DFT results

## AuCuAl in Ama2, Pd dopant on an Au site (PdAu), 1 out of 12
r²SCAN results
lattice constant a: 4.497 Å
lattice constant b: 4.630 Å
lattice constant c: 8.235 Å
mean distance from the doped site to its 12 nearest neighbours: 2.718 Å
change in volume per atom: -0.538 %

## Hg2Zn3Se3Te2 in Cm
HSE results
lattice constant a: 14.20 Å
lattice constant b: 4.277 Å
lattice constant c: 10.51 Å
density: 6.520 g/cm³
mean distance to the nearest neighbour: 2.551 Å
β of the conventional cell: 119.6 °

## CuHg₂BSe₄ in No. 82, substitutional Zn impurity at the B site, on 1 of 5 sublattice sites
r²SCAN results
lattice constant a: 5.793 Å
lattice constant c: 10.95 Å
mean distance from the doped site to its 4 nearest neighbours: 2.414 Å
change in volume per atom: 2.328 %

## AgH3NBr in P21/m, Hg dopant on an Ag site (HgAg), 1 out of 8
r²SCAN results
lattice constant a: 4.284 Å
lattice constant b: 5.851 Å
lattice constant c: 6.920 Å
mean distance from the doped site to its nearest neighbour: 2.433 Å
change in volume per atom: 1.792 %

## Ga2Al2AsSb3 in Cm
r²SCAN results
lattice constant a: 7.414 Å
lattice constant b: 4.280 Å
lattice constant c: 28.00 Å

## MgHf12In3 in P4/mmm
r²SCAN results
lattice constant a: 4.416 Å
lattice constant c: 17.66 Å

## Sn3Si5C6Ge2 in P1, B substituting for C (site 4 of 6), 1 in 12
GGA-PBEsol results
lattice constant a: 3.346 Å
lattice constant b: 6.085 Å
lattice constant c: 11.96 Å
mean distance from the doped site to its 4 nearest neighbours: 2.106 Å
change in volume per atom: 0.677 %

## Cs2NiAs2 in C2/c
HSE results
lattice constant a: 7.244 Å
lattice constant b: 14.68 Å
lattice constant c: 6.165 Å

## Co2NiAl5 in R-3m, Hg dopant on an Al site (HgAl) (site 3 of 3), 20% Hg substitution
r²SCAN results
lattice constant a: 2.749 Å
lattice constant c: 55.79 Å
mean distance from the doped site to its 12 nearest neighbours: 3.117 Å
change in volume per atom: 10.86 %

## Sr2CuSi in R3m
r²SCAN results
lattice constant a: 4.213 Å
lattice constant c: 24.59 Å
density: 3.518 g/cm³
mean distance to the nearest neighbour: 2.824 Å
shortest distance between two atoms: 2.432 Å

## Nb9Mo7 in Pm-3m, Cr substituting for Mo (site 2 of 3), 1 in 14
r²SCAN results
lattice constant a: 6.441 Å
mean distance from the doped site to its 8 nearest neighbours: 2.758 Å
change in volume per atom: -0.660 %

## GeSi9C2 in Pmm2, Pb substituting for Si (site 2 of 9), 1 in 36
r²SCAN results
lattice constant a: 3.617 Å
lattice constant b: 3.622 Å
lattice constant c: 15.39 Å
mean distance from the doped site to its 4 nearest neighbours: 2.514 Å
change in volume per atom: 1.548 %